First-principles data

| Formula | Symmetry | System | Functional | Remark | Result |
|---|---|---|---|---|---|
| pristine (101) facet of anatase TiO₂ | - | C atom (bonded to 2 H, C and S) of intact adsorbed EtSH, coverage 0.86 per nm² | r2SCAN+rVV10 | - | r(C-H) 1.09 Å; interatomic distance between bonded C atoms 1.52 Å; r(C-S) 1.83 Å; z − z(top heavy atom of the adsorbate-free surface) 2.4 Å |
| non-crystalline Ga-Zn oxide of metal composition Ga:Zn = 1:1 | - | O atom (bonded to 2 Ga and 1 Zn at 1.85 to 1.99 Å), defect-free, quenched sample 5 | LAK on r2SCAN geometries | such values missed their lab check; a learned potential made the glass | oxygen-17 quadrupolar coupling C_Q 4.71 MHz |
| 4H-SiC | P6₃mc, #186 | Mg–P defect pair (Mg_{Si}–P_{C}), 4H polytype, charge +2, spin 3/2, on the quasi-cubic site of C and the quasi-cubic site of Si, about C3v symmetry, nucleus: Si with 4 C at 1.85 to 1.88 Å, 1.85 Å from the atom with the most spin, mean of 6 alike | PBEsol on HSE06 geometries | the isotropic part lacks core polarization | Fermi-contact hyperfine coupling a for silicon-29 6.49 MHz; ²⁹Si dipolar hyperfine coupling T (A∥ = a_iso + 2T) -0.24 MHz |
| α-Al₂O₃(0001) hydroxylated to 15.3 bridging OH/nm² | - | reaction O-H* + Ge(OMe)4 → O-Ge(OMe)3* + MeOH (first ligand exchange), 1.37 nm² cell | RPBE//r2SCAN+rVV10 | r2SCAN+rVV10 missed its lab check on barriers; a higher saddle may lie on the way; no saddle was found | maximum rise in energy from any state to a later one on the full reaction and desorption profile 1.07 eV |
| a-GeSe₂ | - | reaction Se-Se + CH3OH → Se-OCH3 + H-Se of one molecule with one Se-Se bond, at one 2.34 Å bond picked as typical, with the attacked Se bonded to 1 Se and 1 Ge, and the leaving Se to 1 Se and 1 Ge at an angle of 98° to the bond | r2SCAN on r2SCAN+rVV10 geometries | barely checked against measurements; a learned potential made the glass; other bonds change too; probably about 0.2 eV too low, to judge by coupled cluster on molecules; counted from a lower form of the glass | relative TS energy ΔETS (w.r.t. the gas-phase reactant and guest-free glass) 2.14 eV |
| bare tetragonal SrTiO3(001), TiO2-ended | - | ordered monolayer of the alcohol C18H38O (R-OH → RO* + H*, R = octadecyl, H* on a surface anion), 3.3 molecules per nm², 1 per cell | rev-vdW-DF2 | - | number of gauche torsions along the tails, Ng 0 per cell; average number of bonds to the surface 1 per molecule; adsorbate–surface O–Ti bond length 1.82 Å |
| conversion of adsorbed RuF₅ and adsorbed hydrogen into adsorbed RuF₄ and adsorbed HF on Al/Ru-terminated RuAl(110) | - | - | optB88-vdW//rev-vdW-DF2 | this method puts whole depositions too far uphill | ΔrE for separately adsorbed species 0.23 eV |
| Ru(0001), with a full layer of H in fcc hollows | - | C atom (in C8H23N2Si; bonded to 2 H, N and C; C-N 1.50 Å, C-C 1.51 Å; one of 2 alike) of reacted SiH2(NEt2)2 (turned into C8H23N2Si (with H from the slab, on Ru)), coverage 0.63 per nm² | PBEsol ΔSCF on r2SCAN+rVV10 geometries | its lab check passed, but had no case like this; other products may be lower | C 1s binding energy (referenced to the Fermi level, calibrated to one measured line) 286.55 eV |
| gaseous Ru(CO)4(NCMe) | - | name: (acetonitrile)tetracarbonylruthenium | binary-encounter-Bethe (BEB) theory on G0W0 levels//ωB97X-D3(BJ) | not checked against measurements | total cross section for ionization by electron impact at 8 eV 0.179 Å²; total cross section for ionization by electron impact at 10 eV 1.08 Å²; total cross section for ionization by electron impact at 12 eV 2.18 Å²; total cross section for ionization by electron impact at 15 eV 3.75 Å²; total cross section for ionization by electron impact at 20 eV 8.56 Å²; total cross section for ionization by electron impact at 30 eV 16.2 Å² |
| amorphous In-Ga-Zn oxide (In:Ga:Zn = 2:1:2) | - | O atom (bonded to 3 In; 2.59 Å from the defect) at an O vacancy holding two H (charge 0; as two H on metals; the missing O was bonded to 3 In and 1 Zn; nearest metals In at 2.0 Å, Zn at 2.1 Å, In at 2.2 Å, In at 2.3 Å and Zn at 3.6 Å) | HSE06 on r2SCAN geometries | such values missed their lab check; a learned potential made the glass | oxygen-17 quadrupolar coupling C_Q 4.40 MHz |
| clean InP(110) slab | - | N atom (in H3N2; bonded to 2 H and N, and to In of the surface) of the adsorbed product of the step N2H4 → NHNH2* + H* (N2H4 dissociates at a bond to H), coverage 0.68 per nm² | r2SCAN ΔSCF on r2SCAN+rVV10 geometries | its lab check passed, but had no case like this; the product may have lower forms | EB(N 1s) (adsorbate-free surface E_vac = 0, calibrated to one experimental line) 404.91 eV |
| non-crystalline In-Ga oxide of metal composition In:Ga = 1:2 | - | O atom (bonded to 2 In and 1 Ga at 1.89 to 2.15 Å), defect-free, quenched sample 8 | r2SCAN with semicore states | such values missed their lab check; a learned potential made the glass | oxygen-17 quadrupolar coupling C_Q 4.91 MHz |
| AlN (aluminum nitride) | - | Sc–Zr defect pair (Sc_{Al}–Zr_{Al}), charge 0, spin 1/2, about C1 symmetry, nucleus: Zr with 4 N at 2.04 to 2.12 Å, part of the defect and with the most spin | PBEsol on HSE06 geometries | hardly checked against measurements for such a metal; much of the isotropic part may be the PAW potential's error; the isotropic part is numerically unsure by about 3 MHz; the orbital term is left out, and may be large; the isotropic part lacks core polarization | ⁹¹Zr isotropic hyperfine coupling constant -31.7 MHz |
| W | Im3̄m, #229 | Si_W at a ⟨100⟩-type edge dislocation, Burgers vector ⟨100⟩, line along ⟨011⟩, glide plane (011), one defect per 8.9 Å of line | GGA-PBEsol | - | nearest-neighbor distance of Si at the dislocation core 2.50 Å; net charge of Si at the dislocation core from Löwdin population analysis -0.28 e; distance from the dislocation core center to the most stable site 1.7 Å; Voronoi excess volume of its most favourable core site before segregation -5.7 % |
| GaP (gallium phosphide) | F4̄3m, #216 | (111) cleavage, cut between atomic planes 2.36 Å apart, with Ga outermost on one side and P on the other | r2SCAN meta-GGA | may depend on the slab's thickness; on a k-mesh that may miss the band edges | theoretical electronic band gap (cleaved without relaxation, surfaces far apart) 0.00 eV |
| α-cristobalite SiO2(101) with 4.9 single silanols per nm² | - | surface O atom (bonded to Si, and to Sb of the adsorbate; 0.3 Å below the adsorbate-free surface's top heavy atom) beside the adsorbed product of the step O-Sb(OEt)2* + H2S → O-Sb(OEt)(SH)* + EtOH (earlier: Sb(OEt)3 binds at O-H and loses OEt as EtOH), coverage 0.61 per nm² | r2SCAN on r2SCAN+rVV10 geometries | the product may have lower forms | Q_Bader of O (ground state) -1.47 e |